DFT results

[PBE0-D3(BJ)] gas-phase reaction AlEt2Cl + H2O → AlEt2(OH) + HCl (remark: not checked against measurements): reaction enthalpy at 298 K = 36.3 kJ mol⁻¹, ΔS_rxn at 298 K and 1 bar = -2 J/(mol K)
[rev-vdW-DF2//PBE0-D3(BJ)] gas-phase reaction Rh(MeCp)(chd) → Rh(MeCp) + chd, chd: 1,3-cyclohexadiene (remark: not checked against measurements): reaction enthalpy at 298 K = 357.3 kJ mol⁻¹
[rev-vdW-DF2//PBE0-D3(BJ)] gas-phase reaction CH3F → CH2F + H (remark: not checked against measurements): reaction enthalpy at 298 K = 416.3 kJ mol⁻¹
[r2SCAN-D4//ωB97X-D3(BJ)] gas-phase reaction Al(CH3CH(CH3)O)(CH3)2 + Si(NH2)(OSiH3)3 → Al(CH3)2(NH2) + Si(OSiH3)3(OCH(CH3)2), second reactant: a molecular model of an amino group on oxide; surface modeled: silicon oxynitride (remark: not checked against measurements): enthalpy of reaction at 298 K = -7.7 kJ mol⁻¹
[PBE0-D3(BJ)] gas-phase reaction AlH2(CH2CHCH2) → AlH + CH3CHCH2 (remark: the same calculation in ωB97M-V missed its lab check): reaction enthalpy at 298 K = 145.5 kJ mol⁻¹, ΔS_rxn (298 K, 1 bar) = 147 J/(mol K)
[rev-vdW-DF2//PBE0-D3(BJ)] gas-phase reaction HCOOH → H2O + CO (remark: not checked against measurements): reaction enthalpy at 298 K = 63.7 kJ mol⁻¹
[ωB97M(2)//PBE0-D3(BJ)] gas-phase reaction Rh(acac)(cod) → Rh(cod) + acac, acac: acetylacetonate, cod: 1,5-cyclooctadiene (remark: not checked against measurements): reaction enthalpy at 298 K = 446.4 kJ mol⁻¹
[PW6B95-D3(BJ)//ωB97X-D3(BJ)] metathesis reaction AlF₃ + SiH₂I₂ → AlF₂I + SiH₂FI in the gas phase (remark: not checked against measurements): enthalpy of reaction at 298 K = -17.1 kJ mol⁻¹
[PBE0-D3(BJ)] gas-phase reaction Ti(CH3)2Cp2 → Ti(CH3)2Cp + Cp (remark: not checked against measurements): reaction enthalpy at 298 K = 310.1 kJ mol⁻¹, ΔS_rxn (298 K, 1 bar) = 259 J/(mol K)
[rev-vdW-DF2//PBE0-D3(BJ)] gas-phase reaction Al(CH3CH(CH2)CH3)2Cl → Al(CH3CH(CH2)CH3)(CH3)Cl + CH3CHCH2 (remark: not checked against measurements): reaction enthalpy at 298 K = 74.6 kJ mol⁻¹
[r2SCAN-D4//PBE0-D3(BJ)] the gas-phase reaction GaMe3 + NH3 → GaMe2(NH2) + CH4 (remark: not checked against measurements): reaction enthalpy at 298 K = -67.5 kJ mol⁻¹
[ωB97M-V//PBE0-D3(BJ)] gas-phase reaction SiCl3N(C(CH3)(NCH3))(CH3) → SiCl3N(C(CH3)(N))(CH3) + CH3 (remark: not checked against measurements): reaction enthalpy at 298 K = 356.1 kJ mol⁻¹